First-principles data

With LDA, we obtain for CoPt2Ni9 (space group Cmmm) a DOS near EF (about ±0.4 eV) of 1.549 states/eV per atom, a near-EF spin polarization of -53.88 % and a largest atomic spin magnetic moment of 1.831 μ_B. With LDA, we obtain for V13Ni3 (space group P4/mmm) a DOS near EF (about ±0.4 eV) of 1.227 states/eV per atom. With r2SCAN, we obtain for HfTaC2 (space group P2/m) (+3.6% uniaxial deformation along [100], cell otherwise fixed) a DOS near EF (about ±0.4 eV) of 0.252 states/eV per atom. With PBEsol, we obtain for Zr3Si3P8 (space group P-6) a DOS near EF (about ±0.4 eV) of 0.364 states/eV per atom. Calculations on TaGe2Sb (space group P3m1) (cell parameters taken from VGe2Sb) with r2SCAN+D3(BJ) yield a DOS near EF (about ±0.4 eV) of 0.502 states/eV per atom. Calculations on TiMo2NbO8 (space group Cmmm) (at 4 GPa) with revPBE yield a DOS near EF (about ±0.4 eV) of 0.421 states/eV per atom. With PBEsol, we obtain for MnFe4B2P (space group I4/mcm) a DOS near EF (about ±0.4 eV) of 0.849 states/eV per atom, a near-EF spin polarization of -25.18 % and a largest atomic spin magnetic moment of 1.891 μ_B. Calculations on T-La2CuO4 (space group I4/mmm) with LDA yield a DOS near EF (about ±0.4 eV) of 0.159 states/eV per atom. Calculations on Nb2MoN3 (space group P-6m2) (-1.5% uniaxial strain along [1-100]) with r2SCAN yield a DOS near EF (about ±0.4 eV) of 0.344 states/eV per atom, a ΔE vs. the undeformed cell of 4.013 meV per atom and a uniaxial stress σ (positive in tension) of -7.971 GPa. With SCAN, we obtain for TaVNbCN2 (space group Amm2) a DOS near EF (about ±0.4 eV) of 0.286 states/eV per atom. With BLYP, we obtain for Au3Cu5Sn8 (space group Pm) (+3% uniaxial deformation along [001]) a DOS near EF (about ±0.4 eV) of 0.333 states/eV per atom. Calculations on HfWV2O8 (space group P2) with rVV10 yield a DOS near EF (about ±0.4 eV) of 0.544 states/eV per atom, a near-EF spin polarization of 83.25 % and a largest atomic spin magnetic moment of 1.788 μ_B.